Li₂SiSe₃ in Imm2 / DFT-r2SCAN / me*: 0.40 mₑ